r2SCAN+rVV10 gives a HfSSe (Se-Hf-S from the bottom) on SnS2 bilayer midway between AbC AbC and AbC BcA stacking (stacking sequence read from the bottom up, capital letters denote anions, lattice-matched by strain) (remark: not checked against measurements) a ΔE relative to AbC AbC stacking of 20.30 meV per unit cell, a van der Waals gap (distance between facing atomic planes) of 3.231 Å and an electrostatic potential difference (vacuum above minus vacuum below) of 54.6 mV.
r2SCAN+rVV10 gives a parallel bilayer of CdI2-type ZnBr2 on SnSe2 with its upper layer shifted 7/12 of the cell's long diagonal from AbC CaB stacking (sites lettered from the bottom, anions in capitals, strained to a common lattice, AbC AbC is at 1/3) (remark: not checked against measurements) a ΔE relative to AbC AbC stacking of 10.72 meV per unit cell, a van der Waals gap (distance between facing atomic planes) of 3.348 Å and an electrostatic potential difference (vacuum above minus vacuum below) of 80.0 mV.
optB86b-vdW predicts that a parallel bilayer of CdBr2 in AbC CaB stacking (sites lettered from the bottom, anions in capitals) (remark: not checked against measurements; sensitive to the choice of valence shells) has a ΔE relative to AbC AbC stacking of 66.96 meV per unit cell and a van der Waals gap (distance between facing atomic planes) of 3.801 Å.
r2SCAN+rVV10 gives a bilayer of SnSSe (S-Sn-Se from the bottom) with its upper layer shifted 1/6 of the cell's long diagonal from AbC CaB stacking (sites lettered from the bottom, anions in capitals, AbC AbC is at 1/3) (remark: not checked against measurements) a ΔE relative to AbC AbC stacking of 51.75 meV per unit cell, a van der Waals gap (distance between facing atomic planes) of 3.518 Å and an electrostatic potential difference (vacuum above minus vacuum below) of 585.9 mV.